Calculated properties

first transition state in the aqueous oxidation of the Si-Si bond of SiH2(OH)-Si(SiH3)2GeH3 (a cluster model of SiGe) by H2O2, 3 further explicit waters, etchant at 1 mol/L, multistep oxidation; at this point: Si-O forms and H transfer / ωB97M-V/SMD//B3LYP-D4 / Si-Si Wiberg bond order (bond to the leaving group): 0.89 / intrinsic atomic orbital charge on the central Si: 0.92 e / intrinsic atomic orbital charge on the leaving Si: -0.19 e / Si-O Wiberg bond order (forming bond): 0.33
reaction AlH2(EtCp)* → AlH(EtCp)* + H* on Al/Co-terminated CoAl(110) / rev-vdW-DF2 (remark: this method puts whole depositions too far uphill) / reaction energy (each species adsorbed separately): -0.02 eV
amorphous In-Zn oxide (In:Zn = 1:5), Zn atom (bonded to 5 O; 3.85 Å from the defect) at an O vacancy (charge +2; the missing O was bonded to 3 In and 2 Zn; nearest metals In at 2.5 Å, In at 2.5 Å, Zn at 2.5 Å, In at 2.6 Å and Zn at 2.7 Å) / HSE06 on r²SCAN geometries (remark: such values missed their lab check; a learned potential made the glass) / quadrupole coupling C_Q of ⁶⁷Zn: 28.5 MHz
antipolar o-ZrO2 (Pbca) with 12.5% of cation sites occupied by La and 12.5% by Nb, stress-free, one quasi-random Zr24La4Nb4O64 cell / DFT (PBEsol) (remark: not checked against measurements) / shortest edge of the pseudocubic cell: 5.085 Å / middle edge of the pseudocubic cell: 5.133 Å / longest edge of the pseudocubic cell: 5.282 Å
thermal ALD of Al3Ta on Al-terminated Al3Ta(110) from Ta((CH3)3CN)(N(CH3)2)3, then Al(N(CH3)2)3, then H2, doses: 10 Pa for 2 s then 100 Pa for 10 s then 100 Pa for 10 s, with 5 s purges / a mean-field microkinetic model on optB88-vdW//rev-vdW-DF2 (worse than guessing on published processes) (remark: this model missed its lab check; growth from the precursor alone may be false; the model has no sink for the precursor's carbon, so any that stays limits growth; saturation is unsure, as dense layers rebuild the surface; no growth of Al3Ta, with solid AlN favoured; that may be false, as this functional puts deposition too far uphill; not yet steady) / net Al growth per cycle (200 °C): 0.00 atoms/nm² / net Ta growth per cycle (200 °C): 0.00 atoms/nm² / net Al growth per cycle (300 °C): 0.096 atoms/nm² / net Ta growth per cycle (300 °C): 0.032 atoms/nm²
the reaction SiH2Cl2* → SiHCl2* + H* on Si-terminated Mo5Si3(110) / r²SCAN+rVV10//rev-vdW-DF2 (remark: not checked against measurements) / reaction energy (each species adsorbed separately): -0.76 eV
bare Cu(111), ordered monolayer of the carboxylic acid C13H26O2 (R-COOH → RCOO* + ½ H2, R = dodecyl) / rev-vdW-DF2 (remark: not checked against measurements; a small difference, which magnifies errors) / reaction energy per added molecule (on going from 3.64 to 4.55 per nm², negative if favourable): -1.7 eV / reaction energy per added molecule (on going from 4.55 to 5.21 per nm², negative if favourable): -1.5 eV
single Re atom on freestanding pristine monolayer GaS, at the transition state for passing through / r²SCAN+rVV10 (remark: the highest hop lies on one face, not in the crossing) / deformation energy of the sheet: 0.07 eV
perovskite SrTiO3 with 1 La and 1 Li both substituting for Sr per 8 formula units, lowest arrangement found, stress-free, space group Amm2, pseudocubic axes a ≤ b ≤ c / DFT-LDA (remark: not checked against measurements; omits the quantum motion that keeps real SrTiO3 non-polar; includes local shifts around the defects) / mean polar displacement of Ti along a: 0.000 Å / mean polar displacement of Ti along b: 0.082 Å / mean polar displacement of Ti along c: 0.082 Å
amorphous oxide of In and Zn in the atomic ratio 1:3, O atom (bonded to 1 In and 2 Zn at 1.87 to 2.03 Å), defect-free, quenched sample 3 / r2SCAN meta-GGA (remark: such values missed their lab check; a learned potential made the glass) / quadrupole coupling C_Q of ¹⁷O: 3.57 MHz / field-gradient asymmetry η: 0.72
rutile GeO2 (space group P42/mnm), vacancy of Ge next to interstitial H, charge -2, spin 1/2, about Cs symmetry, nucleus: Ge with 6 O at 1.86 to 1.92 Å, 1.92 Å from the atom with the most spin / DD-PBE0 on HSE06 geometries / quadrupole coupling eQVzz/h of ⁷³Ge: 14.4 MHz / net spin on the atom (in its Voronoi cell): -0.008 electrons
Langmuir–Hinshelwood reaction between Al(N(CH3)2)2* and RhCl(CO)2* yielding Al(N(CH3)2)2Cl* and Rh(CO)2* on the Al/Rh-terminated RhAl(110) slab / r²SCAN+rVV10//rev-vdW-DF2 (remark: the same calculation in rev-vdW-DF2 missed its lab check) / activation barrier from the separately adsorbed reactants: 0.07 eV
Hacac adsorbed on Al-terminated θ-CuAl2(001), Hacac: acetylacetone (enol) / optB88-vdW//rev-vdW-DF2 (remark: the same calculation in rev-vdW-DF2 missed its lab check) / adsorption energy (negative if bound): -2.18 eV / formation energy (against CH4(g), H2O(g) and H2(g)): 3.05 eV
breaking of the germanium-germanium bond in GeH(GeH3)(OH)-GeH3 (a molecular model of germanium) by liquid water, 3 further explicit waters, in pure water, direct path with no adduct / ωB97M-V/SMD//B3LYP-D4 (remark: this method missed its lab check; ωB97M-V's barriers for Ge and SiGe are far above those from measured etch rates) / Gibbs energy barrier at 25 °C (largest rise from the reactants or any minimum reached first): 141.8 kJ/mol / log10 of the Eyring rate per bond in s⁻¹ (25 °C, in pure water): -12.0
Pca2₁ Hf0.5Zr0.5O2 with 3.12% Sr on cation sites, compensated by vacancies on 1.56% of O sites, (111) film at -2% biaxial strain, one quasi-random Zr16Hf15SrO63 cell, single domain, axis 1 the long one and 3 along the polarization as counted from fluorite / DFT-LDA (remark: not checked against measurements) / elastic constant C44: 90 GPa / elastic constant C55: 96 GPa / elastic constant C66: 128 GPa
CH3CCH adsorbed on the Mo(110) surface / rev-vdW-DF2 / zero-point energy change on adsorption: 0.04 eV / net Bader charge on the adsorbate: -1.11 e / work function change on adsorption (one adsorbate per 1.12 nm²): -0.41 eV / highest harmonic wavenumber of the adsorbate: 2988 cm-1